Simulation summary

crystal, space group, case, theory, E_vac − EF [eV]
TiVW2N2(100) surface, Imm2, t_film = 4.2 Å, DFT (PBE), 3.75